Compound	Space group	Theory	Remark	net magnetic moment μ [μB/atom]
CoAlGe2Te6	R3	r2SCAN+rVV10	-	0.00
ZnCrO4	I-4	r2SCAN+rVV10	-	0.00
HgS	I4132	r2SCAN+rVV10	-	0.00
tetragonal Ac2NTe	P4/nmm, #129	PBEsol	-	0.00
Pt2Hf7N6	R-3m	r2SCAN	-	0.00
rhombohedral LaBiMgGeO6	R3, #146	r2SCAN+U	-	0.00
triclinic Nb2Sb3S4	P-1, #2	r2SCAN+D4	the magnetic order is undecided	0.00
monoclinic CsVTeO5	P21/c, #14	r2SCAN+rVV10	-	0.00